DFT results

r2SCAN gives S at the Σ13 (510)[001] symmetric tilt grain boundary in bcc Mo (one solute atom per 0.76 nm²) (remark: not checked against measurements) a ΔE_seg,FS from substitutional bulk Mo, solute in as-cleaved position, negative if bound of -4.95 eV.